{"formula": "the gas-phase ion-pair formation e⁻ + PtHMe(cod) → PtMe(cod)⁺ + H⁻ + e⁻", "case": "cod: 1,5-cyclooctadiene", "xc": "r²SCAN-D4//ωB97X-D3(BJ)", "remark": "not checked against measurements", "0 K thermochemical threshold energy [eV]": 8.69}
{"formula": "the gas-phase dissociative ionization e⁻ + NbCl5(NCMe) → NbCl5⁺ + MeCN + 2 e⁻", "case": "NCMe: acetonitrile", "xc": "B2GP-PLYP-D3(BJ)//ωB97X-D3(BJ)", "remark": "not checked against measurements", "0 K thermochemical threshold energy [eV]": 10.97}
{"formula": "gas-phase ion-pair formation e⁻ + Co(EtCp)F → Co(EtCp)⁺ + F⁻ + e⁻", "xc": "ωB97M-V//ωB97X-D3(BJ)", "remark": "not checked against measurements", "0 K thermochemical threshold energy [eV]": 8.58}
{"formula": "gas-phase dissociative electron attachment e⁻ + GaMe2(iPr-amd) → GaMe2⁻ + iPr-amd", "case": "iPr-amd: N,N'-diisopropylacetamidinato", "xc": "B2GP-PLYP-D3(BJ)//ωB97X-D3(BJ)", "remark": "not checked against measurements", "0 K thermochemical threshold energy [eV]": 3.56}
{"formula": "gas-phase dissociative ionization e⁻ + Ni(OH)(hfac) → Ni(hfac)⁺ + OH + 2 e⁻", "case": "hfac: hexafluoroacetylacetonato", "xc": "B2GP-PLYP-D3(BJ)//ωB97X-D3(BJ)", "remark": "not checked against measurements", "0 K thermochemical threshold energy [eV]": 11.71}
{"formula": "gas-phase dissociative ionization e⁻ + CrO2H(OiPr) → Cr(O)H(OiPr) + O⁺ + 2 e⁻", "xc": "CCSD(T)//ωB97X-D3(BJ)", "remark": "not checked against measurements; some of this molecule's thresholds have a large triples correction", "0 K thermochemical threshold energy [eV]": 18.76}
{"formula": "the gas-phase dissociative ionization e⁻ + SbCl2(NEtMe) → SbCl2⁺ + NEtMe + 2 e⁻", "xc": "ωB97M-V//ωB97X-D3(BJ)", "remark": "not checked against measurements", "0 K thermochemical threshold energy [eV]": 10.68}
{"formula": "gas-phase dissociative electron attachment e⁻ + Co(EtCp)F → Co(EtCp)⁻ + F", "xc": "ωB97M-V//ωB97X-D3(BJ)", "remark": "not checked against measurements", "0 K thermochemical threshold energy [eV]": 4.75}
{"formula": "gas-phase dissociative electron attachment e⁻ + InCp3 → InCp2 + Cp⁻", "xc": "B2GP-PLYP-D3(BJ)//ωB97X-D3(BJ)", "remark": "not checked against measurements", "0 K thermochemical threshold energy [eV]": 0.38}
{"formula": "electron-induced dipolar dissociation of gaseous SeCl(NiPr2) into Cl⁻ and Se(NiPr2)⁺", "xc": "r²SCAN-D4//ωB97X-D3(BJ)", "remark": "not checked against measurements", "0 K thermochemical threshold energy [eV]": 6.26}
{"formula": "gas-phase ion-pair formation e⁻ + Co(EtCp)(OH) → Co(OH)⁺ + EtCp⁻ + e⁻", "xc": "ωB97M-V//ωB97X-D3(BJ)", "remark": "not checked against measurements", "0 K thermochemical threshold energy [eV]": 9.80}
{"formula": "gas-phase dissociative electron attachment e⁻ + Fe(CO)3(NCMe) → Fe(CO)2(NCMe)⁻ + CO", "case": "NCMe: acetonitrile", "xc": "B2GP-PLYP-D3(BJ)//ωB97X-D3(BJ)", "remark": "not checked against measurements; spin-contaminated", "0 K thermochemical threshold energy [eV]": 0.09}
{"formula": "gas-phase ion-pair formation e⁻ + GaMe2(iPr-amd) → GaMe2⁺ + iPr-amd⁻ + e⁻", "case": "iPr-amd: N,N'-diisopropylacetamidinato", "xc": "B2GP-PLYP-D3(BJ)//ωB97X-D3(BJ)", "remark": "not checked against measurements", "0 K thermochemical threshold energy [eV]": 8.38}
{"formula": "gas-phase reaction e + W(CO)3(NH3) → NH3⁺ + W(CO)3 + 2e", "xc": "CCSD(T)//ωB97X-D3(BJ)", "remark": "not checked against measurements", "0 K thermochemical threshold energy [eV]": 11.75}
{"formula": "the gas-phase dissociative electron attachment e⁻ + Mg(EtCp)(NH2) → Mg(NH2)⁻ + EtCp", "xc": "CCSD(T)//ωB97X-D3(BJ)", "remark": "not checked against measurements", "0 K thermochemical threshold energy [eV]": 2.49}
{"formula": "gas-phase dissociative ionization e⁻ + Sc(tBu)Cl2 → Sc(tBu)Cl + Cl⁺ + 2 e⁻", "xc": "B2GP-PLYP-D3(BJ)//ωB97X-D3(BJ)", "remark": "not checked against measurements", "0 K thermochemical threshold energy [eV]": 18.30}
{"formula": "gas-phase dissociative ionization e⁻ + VCpF → VF⁺ + Cp + 2 e⁻", "xc": "r²SCAN-D4//ωB97X-D3(BJ)", "remark": "not checked against measurements", "0 K thermochemical threshold energy [eV]": 12.09}
{"formula": "gas-phase reaction e + Sc(OAc)3 → Sc(OAc)2 + OAc⁺ + 2e with rearrangement of the cation", "xc": "ωB97M-V//ωB97X-D3(BJ)", "remark": "not checked against measurements", "0 K thermochemical threshold energy [eV]": 13.40}
{"formula": "gas-phase dissociative electron attachment e⁻ + WCl5(NMe3) → WCl5⁻ + NMe3", "xc": "r²SCAN-D4//ωB97X-D3(BJ)", "remark": "not checked against measurements", "0 K thermochemical threshold energy [eV]": -2.13}
{"formula": "dissociative electron attachment to gas-phase WHCl5 yielding WCl5⁻ + H", "xc": "CCSD(T)//ωB97X-D3(BJ)", "remark": "not checked against measurements", "0 K thermochemical threshold energy [eV]": -2.10}
{"formula": "gas-phase dissociative ionization e⁻ + Zr(MeCp)(OMe) → Zr(OMe) + MeCp⁺ + 2 e⁻", "xc": "CCSD(T)//ωB97X-D3(BJ)", "remark": "not checked against measurements; a ground state's spin is unsure", "0 K thermochemical threshold energy [eV]": 12.50}
{"formula": "gas-phase dissociative ionization e⁻ + RhCp(N2) → Rh(N2) + Cp⁺ + 2 e⁻", "xc": "CCSD(T)//ωB97X-D3(BJ)", "remark": "not checked against measurements; some of this molecule's thresholds have a large triples correction; a ground state's spin is unsure", "0 K thermochemical threshold energy [eV]": 11.74}
{"formula": "the gas-phase dissociative electron attachment e⁻ + SbH2(NHtBu) → SbH(NHtBu)⁻ + H", "xc": "ωB97M-V//ωB97X-D3(BJ)", "remark": "not checked against measurements", "0 K thermochemical threshold energy [eV]": 1.52}
{"formula": "gas-phase dissociative electron attachment e⁻ + ScCl3(NCMe) → ScCl2(NCMe) + Cl⁻", "case": "NCMe: acetonitrile", "xc": "CCSD(T)//ωB97X-D3(BJ)", "remark": "not checked against measurements", "0 K thermochemical threshold energy [eV]": 1.64}